First-principles data

TiPdAu₆ (#12)
functional: BEEF-vdW
D(E) averaged from about 0.4 eV below to about 0.4 eV above EF: 0.608 states/eV per atom

In₂Se (#194)
functional: r2SCAN meta-GGA
remark: doubtful
D(E) averaged from about 0.4 eV below to about 0.4 eV above EF: 0.254 states/eV per atom

BaMg₂AgSi (#42)
functional: DFT-LDA
D(E) averaged from about 0.4 eV below to about 0.4 eV above EF: 0.442 states/eV per atom

AlB2-type YB₂, Ag(Y), 1 out of 8
functional: DFT-LDA
D(E) averaged from about 0.4 eV below to about 0.4 eV above EF: 0.306 states/eV per atom

MoAl5 (R32)
functional: r2SCAN meta-GGA
D(E) averaged from about 0.4 eV below to about 0.4 eV above EF: 0.248 states/eV per atom

Gd3CI3 (P21/m), Zr substituting for Gd (3-fold site), 1 in 12
functional: r2SCAN meta-GGA
remark: doubtful
D(E) averaged from about 0.4 eV below to about 0.4 eV above EF: 0.305 states/eV per atom

BaPdGe₂ (#166), neutral V(Pd), cell size N_atoms = 52
functional: HISS
D(E) averaged from about 0.4 eV below to about 0.4 eV above EF: 0.261 states/eV per atom

Co₁₉PdB₈P₄ (#12)
functional: DFT (PBEsol)
D(E) averaged from about 0.4 eV below to about 0.4 eV above EF: 0.931 states/eV per atom
spin polarization near EF: -19.91 %
highest spin magnetic moment among all atomic sites: 0.572 μB

Zr₅Ga₄ (#193), Hf(Zr) (14-fold site), 1 out of 20
functional: HSEsol
D(E) averaged from about 0.4 eV below to about 0.4 eV above EF: 0.674 states/eV per atom

Mo₂Cr₃Fe (#166), neutral Cr(Fe), cell size N_atoms = 24
functional: DFT (PBEsol)
D(E) averaged from about 0.4 eV below to about 0.4 eV above EF: 1.348 states/eV per atom

MnFeCo₃Ni₃ (#47)
functional: rMS-RPBEl
D(E) averaged from about 0.4 eV below to about 0.4 eV above EF: 0.741 states/eV per atom
spin polarization near EF: -42.84 %
highest spin magnetic moment among all atomic sites: 3.397 μB

CrHfCN (P3m1)
functional: r2SCAN meta-GGA
remark: doubtful
D(E) averaged from about 0.4 eV below to about 0.4 eV above EF: 0.217 states/eV per atom
spin polarization near EF: 51.41 %

ZrRuAu₂ (#123)
functional: DFT (PBEsol)
remark: doubtful
D(E) averaged from about 0.4 eV below to about 0.4 eV above EF: 0.230 states/eV per atom

IrRhNiAl3 (P3m1), neutral Ir vacancy, 36-atom cell
functional: DFT (PBEsol)
D(E) averaged from about 0.4 eV below to about 0.4 eV above EF: 0.450 states/eV per atom

TiTa2Fe3 (P4/mmm), neutral Fe vacancy (14-fold site), 24-atom cell
functional: OFR2
D(E) averaged from about 0.4 eV below to about 0.4 eV above EF: 0.734 states/eV per atom
spin polarization near EF: 48.85 %
net magnetic moment of the simulation cell (spin only): 6.127 μB
highest spin magnetic moment among all atomic sites: 1.309 μB

Pd₈AuSn₆ (#148)
functional: HSE12s
D(E) averaged from about 0.4 eV below to about 0.4 eV above EF: 0.320 states/eV per atom